thallium-doped Si3Ge (P-4m2) with [Tl_Si] = 1.5×10²¹ cm⁻³ (4.17% of that sublattice), chemically ordered alloy, supercell of neutral dopants, mm2 dopant site with 2 Si and 2 Ge nearest neighbors, lattice constants from undoped r2SCAN, SOC not included by LAK on r2SCAN geometries (remark: not checked against measurements; another form is close in energy, and other methods may prefer it) → hole–dopant scattering potential (rms matrix element × cell volume) for states 0.81 Å⁻¹ apart and 0.34 eV from the band edge 200 eV Å³
a-In-Ga-O (cation ratio In:Ga = 1:2), O atom (bonded to 1 In and 2 Ga; 3.23 Å from the defect) (the lower in shift of 2 such) at an O vacancy (charge 0; the missing O was bonded to 3 Ga; nearest metals Ga at 1.5 Å, Ga at 1.6 Å, Ga at 2.6 Å, In at 3.1 Å and Ga at 3.4 Å) by DFT-r2SCAN (remark: not checked against measurements; a learned potential made the glass; with the core hole its sign may differ) → initial-state ΔBE(O 1s) vs. the O mean in the defect-free film -0.24 eV, initial-state contribution to the O 1s binding energy shift, referenced to the same atom with no defect present -0.29 eV
bare, unpassivated amorphous Al2O3, Cl atom (bonded to Si, and to Al of the surface) of intact adsorbed SiMe3Cl, adsorbed at an areal density of 0.90/nm² by PBEsol ΔSCF on r2SCAN+rVV10 geometries (remark: not checked against measurements; one small patch, and a learned potential made the glass; at best metastable, as a reacted form is lower) → Cl 2p3/2 binding energy minus that of Cl bonded to Si in gaseous SiMe3Cl 0.95 eV
SiH4 adsorbed on Ni-terminated δ-Ni2Si(100) (axes b < a < c) precovered with 5.7 CO per nm², 1.05 nm² cell by rev-vdW-DF2 (remark: the layer rearranges into a higher form than its reference, and a lower one may exist; it may split as it lands) → smallest bond length between Si of the adsorbate and Ni of the surface 2.27 Å, smallest bond length between H of the adsorbate and Ni of the surface 1.56 Å, largest Si-H bond length inside the adsorbate 1.76 Å
gallium phosphide (GaP), Hf_Ga center, charge +1, atom: P with 3 Ga at 2.39 Å and 1 Hf at 2.49 Å, 2.5 Å from the defect by HSE06 ΔSCF on r2SCAN geometries (remark: such values missed their lab check, which had only other elements; one k-point can split like atoms by about 0.3 eV) → change in phosphorus 2p binding energy from its perfect-crystal value 0.18 eV
hydroxylated (-111) face of monoclinic-phase ZrO2 bearing 4.5 bridging OH groups per square nanometer, O atom (bonded to 2 H, and to Zr of the surface; donating an H bond to O) of intact adsorbed H2O, adsorbed at an areal density of 0.75/nm² by r2SCAN ΔSCF on r2SCAN+rVV10 geometries (remark: not checked against measurements; a bond of the surface opens) → XPS chemical shift of O 1s vs. O bonded to 2 H in H2O(g) -2.31 eV, initial-state O 1s chemical shift referenced to O bonded to 2 H atoms in the free H2O molecule 0.31 eV, O 1s BE shift due to final-state effects, referenced to O with 2 bonded H neighbors in H2O vapor -2.62 eV
gaseous Ni(SiHCl2)(dmap), dmap: 1-dimethylamino-2-propoxide by ωB97X-D3(BJ) (remark: a ground state's spin is unsure) → dipole moment μ 5.34 D
TiSi2 in Fddd, interstitial B next to a vacancy of Ti, in a hole beside the vacant site, with a the shortest axis and c the longest by DFT-r2SCAN (remark: not checked against measurements) → formation energy relative to that of off-center B on Ti's site -1.01 eV, ΔE_f relative to the most stable B site (Ti-rich limit set by E_f = 0 for a native defect) 3.77 eV, ΔE_f relative to the most stable B site (Si-rich limit set by E_f = 0 for a native defect) 0.11 eV, formation energy relative to the most stable B site, at the midpoint of the chemical potential range 1.94 eV
hafnium oxide (HfO2) in Pca21, orthorhombic, F_O-La_Hf associate, global-minimum configuration found for each charge state by DFT-HSE06 (remark: not checked against measurements) → E(0/-2) - E_VBM 5.53 eV, pressure coefficient of the (0/-2) charge transition level with respect to the valence band edge 8 meV/GPa, pressure coefficient of E_C − ε(0/-2) 1 meV/GPa
amorphous In-Ga-Zn oxide (In:Ga:Zn = 2:1:2), O atom (bonded to 2 In and 1 Ga; to 2 In, 1 Ga and 1 Zn without the defect; 2.79 Å from the defect) at an O vacancy holding one H (charge -1; as H on metal; the missing O was bonded to 3 In and 1 Ga; nearest metals Ga at 1.8 Å, In at 2.2 Å, In at 2.4 Å, In at 2.5 Å and Ga at 3.4 Å) by HSE06 on r2SCAN geometries (remark: such values missed their lab check; a learned potential made the glass; it may ionize in a larger cell; metals trap two of the electrons, and in HSE06 such forms are almost never as stable as charge +1) → ¹⁷O quadrupole coupling constant (C_Q) 3.60 MHz
β-Ga2O3 in C2/m, Re on Ga's site, charge +3, spin 1/2, on the Ga site with 6 O at a mean 2.00 Å, about Cs symmetry, nucleus: Ga with 4 O at 1.81 to 1.94 Å, 3.53 Å from the atom with the most spin, mean of 2 alike by PBEsol on HSE06 geometries (remark: the isotropic part lacks core polarization) → isotropic hyperfine parameter a(⁶⁹Ga) 14.2 MHz, axial hyperfine coupling constant b of ⁶⁹Ga (with A∥ = a + 2b) 1.13 MHz
β-Si3N4(0001) functionalized with NH2 at 6.0/nm² and NH at 6.0/nm², band of the C-C stretch of CH bonded to two C (mixed with the bend of CH bonded to two C; the 2nd highest in wavenumber of 3 such; one mode per cell) at the reacting site after the step N-H* + SiPh(OMe)3 → N-SiPh(OMe)2* + MeOH, 1.5 nm² per periodic cell by DFT-PBEsol (remark: not checked against measurements; the product may have lower forms; rough, from few k-points) → sum of the two in-plane components of the infrared intensity per cell 0.8 km/mol
O_3≡Si• dangling-bond centre near the interface of nitrided SiO2 on Si0.75Ge0.25(110) strained to Si, 6.1 Å into the amorphous SiO2 from interface 1, total charge 0, reaction: Si• + H2O → Si-OH + H by LC-ωPBE + transition-state theory with a kT/h prefactor (remark: one path at one site in one model; the bonds that change differ from those named; only one step of a longer route, starting from an intermediate; the products have a lower arrangement; not checked against measurements) → log10 of the backward rate constant in s⁻¹, including ZPE correction, at 125 °C -2.0, log10 of the backward rate constant in s⁻¹, including ZPE correction, at 400 °C 4.3
zinc-blende SiGe, Sn_Ge-v_Si associate, an ordered alloy, charge +1, spin 1/2, about Cs symmetry, nucleus: Si with 4 Ge at 2.39 to 2.40 Å, 2.4 Å from the atom with the most spin, mean of 2 alike by r2SCAN on HSE06 geometries (remark: sensitive to the k-mesh) → Voronoi atomic spin population ρ 0.033 electrons
the reaction Mo((CH3)3CN)2(N(CH3)2)2* → Mo((CH3)3CN)2(CH3NCH2)(N(CH3)2)* + H* on Mo(110) precovered with 14.3 Si per nm², 1.75 nm² cell by harmonic transition-state theory on r2SCAN+rVV10//rev-vdW-DF2 (remark: the same calculation in rev-vdW-DF2 missed its lab check on clean surfaces' barriers) → log₁₀ of the surface reaction probability per collision from the gas phase at 300 °C -3.4
α-cristobalite SiO2(101) with 4.9 OCH3 per nm², band of the Si-O stretch of O bonded to C and Si (mixed with the O-C stretch of CH3 bonded to O; motion of the slab's own bonds; 8 modes per cell), 1.6 nm² cell by r2SCAN+rVV10 (remark: less sure, as it couples to atoms that were held) → contribution of the assigned motion to the band 61 %
otherwise H-covered Si(110), reaction Cl* + H* → HCl(g) (recombinative desorption) at two top atoms that face each other across a trough (Si-Cl and Si-H), 1.25 nm² cell by HSE06-D3(BJ)//r2SCAN+rVV10 (remark: not checked against measurements) → net reaction energy to the desorbed, separated products 3.13 eV, ΔE_r to the adsorbed product state, prior to desorption 2.86 eV, E_des (product) 0.27 eV
Ge, Co_Ge center, at the measured lattice, charge 0, spin 1/2, about C3v symmetry, nucleus: Ge with 1 Co at 2.38 Å and 3 Ge at 2.44 to 2.47 Å, 2.38 Å from the atom with the most spin, mean of 3 alike by r2SCAN on HSE06 geometries (remark: may be spin-contaminated; the isotropic part lacks core polarization) → ⁷³Ge Fermi contact hyperfine interaction 2.22 MHz, anisotropic ⁷³Ge hyperfine coupling constant b (A∥ = a + 2b) 4.76 MHz
migration of atomic oxygen into the Ir(211) stepped surface, θ_O = 5.5 nm⁻² (4 atoms/cell), least-bound adatom, IS: lowest on-surface minimum, FS: lowest subsurface minimum at depth ≤ 2.15 Å, rest of the adlayer still adsorbed by RPBE on rescaled rev-vdW-DF2 geometries (remark: not checked against measurements; the highest saddle may be that of a move along the surface; the saddle leads to a state with a displaced host atom) → energy barrier for the entire pathway, neglecting zero-point vibrational energy 2.25 eV
Al_6 cluster on monolayer MoSe2, unreacted on the surface by r2SCAN+rVV10 (remark: this method missed its lab check) → energy of the non-flat (heaped or upright) geometry referenced to the flat-lying geometry -0.88 eV
intermetallic Al3Sc in Pm-3m, cubic, random distribution of Ta on the Sc sublattice, concentration 23% on the scandium sublattice, 5.8 per 100 sites overall by DFT-PBEsol → DOS at E_F 0.35 states/(eV atom)
TiSi in Pnma, Zn on Si's site, rich limits set by the pure elements or spontaneous vacancies, ignoring other compounds by PBEsol on r2SCAN geometries (remark: not checked against measurements) → solution energy of Zn under Ti-rich conditions, relative to bulk Zn -0.45 eV, solution energy of Zn under Si-rich conditions, relative to bulk Zn 1.26 eV
hydroxylated anatase TiO2(001), with 4.7 terminal OH per nm², surface Ti atom (bonded to 6 O; 1.5 Å below the adsorbate-free surface's top heavy atom) beside intact adsorbed HfI4, coverage 0.78 per nm² by r2SCAN+rVV10 (remark: the real surface's full reconstruction is left out) → shortest Ti–O bond length 1.88 Å, longest Ti-O bond distance 2.13 Å
AlN:B,Y (8.33 and 8.33 cat%, respectively), layered hexagonal structure with the layers fixed flat, σ = 0, single SQS configuration, Al40B4Y4N48 by HSE06 on r2SCAN+rVV10 geometries (remark: this method missed its lab check) → computed band gap E_g (counting any defect levels) 3.83 eV